compound & space group & system & functional & remark & result \\
\hline
RbPd$_2$ & Cmcm & H at an interstitial site & DFT (r2SCAN) & - & E$_b$ of one added H atom 0.42 eV; relaxation volume of one H interstitial 6.5 Å^3; total magnetic moment of the cell with one extra H atom relative to the pristine cell 0.00 μB \\
Tl2Mg12Zn12Te13Se13 & R3 & - & HSEsol & - & calculated bandgap 1.19 eV \\
Ba$_5$O(PO$_4$)$_3$ & P6$_3$/m & - & hybrid DFT (HSE06) & - & calculated E$_g$ (direct) 3.17 eV \\
Bi$_2$HgO$_4$ & P-1 & - & hybrid DFT (HSE06) & - & calculated bandgap 3.06 eV \\
Sc$_3$Zr$_6$C$_8$ & P1 & - & DFT (LDA) & - & ρ$_{calc}$ 5.74 g/cm3; decomposition energy (negative if stable) 42 meV/atom; electronic DOS g(E$_F$) 0.44 per eV per atom \\
CaTi$_2$O$_5$ & Cmmm & - & hybrid DFT (HSE06) & - & net spin moment 0.00 μ_B/atom \\
Nb$_2$B$_3$ & Cmcm & - & DFT (r2SCAN) & - & net spin moment 0.00 μ_B/atom \\
Ca$_{23}$HgSb$_8$(BO$_3$)$_8$(11-20) surface & P3m1 & - & DFT (r2SCAN) & perhaps lowered by a distortion & surface energy σ 1.33 J/m2 \\